First-principles data

With DFT (r2SCAN), we obtain for intermetallic TaAl₃ (I4/mmm, no. 139) (D022, uniaxial [001] tension under a fixed hydrostatic pressure of 4 GPa, all other stress components relaxed, stress and strain taken as increments from the hydrostatic state) (remark: past the first instability in r2SCAN) a bond distance r_Ta–Al (bond with the largest elongation, ε_tensile = 32.5%) of 3.349 Å.